First-principles data

| formula | space group | functional | formation energy [eV/atom] |
|---|---|---|---|
| ordered Ga0.75Al0.25Sb0.25As0.75 | P3m1 | r2SCAN meta-GGA | -0.4 |